Calculated properties

Crystal	Symmetry	System	Method	Remark	Isotropic ⁹¹Zr hyperfine coupling a [MHz]
monoclinic ZrO2	P21/c	Cl on O's site next to Sc on Zr's site, charge +1, spin 1/2, on the O site with 3 Zr at a mean 2.09 Å, about C1 symmetry, nucleus: Zr with 7 O at 2.04 to 2.27 Å, 2.18 Å from the atom with the most spin	PBEsol on HSE06 geometries	this charge is never the stable one; the isotropic part is numerically unsure by about 3 MHz; the isotropic part lacks core polarization	5.60